HSE06 hybrid DFT run on 4H-SiC (P63mc), Ta on Si's site, 4H polytype, charge -1, spin 1, on the quasi-cubic site of Si, about C3v symmetry, nucleus: C with 3 Si at 1.86 Å and 1 Ta at 2.21 Å, 2.21 Å from the atom with the most spin finished: smallest-magnitude principal component of the carbon-13 HFC tensor = -13.1 MHz, intermediate-magnitude principal value of the ¹³C hyperfine tensor = -13.1 MHz, A(¹³C) principal value (largest in magnitude) = -13.5 MHz, core spin-polarisation contribution to the ¹³C Fermi contact term = 0.97 MHz